With r2SCAN meta-GGA, we obtain for a Ga atom (bonded to 4 O; 3.71 Å from the defect) at interstitial H (charge -1; as a hydroxyl; nearest metals Zn at 2.4 Å, Ga at 2.4 Å, Ga at 2.5 Å, In at 2.7 Å and Zn at 2.7 Å) in a-InGaZnO4 model prepared by cooling at 270 K/ps (remark: not checked against measurements; a learned potential made the glass; the structure isn't a minimum in HSE06; it may ionize in a larger cell; metals trap two of the electrons, and in HSE06 such forms are almost never as stable as charge +1; without the cell's charged background, about 0.2 eV higher per unit of positive charge; with the core hole its sign may differ) an initial-state Ga 1s core-level binding energy shift relative to the Ga average in the defect-free film of -0.23 eV and an initial-state Ga 1s core-level shift (CLS) from the same atom's binding energy in the pristine structure of -0.03 eV.